Simulation summary

Calculations on a single Cu adatom at a B step (with a triangular microfacet), with Sb in every second site of its edge, of Cu(111) with DFT (PBEsol) (remark: the same calculation in r2SCAN+rVV10 missed its lab check on barriers; the adatom is metastable, as it's lower once it enters or rearranges the surface; it may sink or react before it hops; the added element's arrangement is assumed) yield a hopping barrier on the upper terrace of 0.085 eV, a hopping barrier along the step's foot of 0.293 eV, a barrier for descending the step by a hop, from its upper edge of 1.398 eV, a Ehrlich-Schwoebel barrier by a hop (descent saddle less terrace saddle) of 1.313 eV, a barrier for descending the step by exchange, from its upper edge of 0.264 eV and a Ehrlich-Schwoebel barrier by exchange (descent saddle less terrace saddle) of 0.179 eV.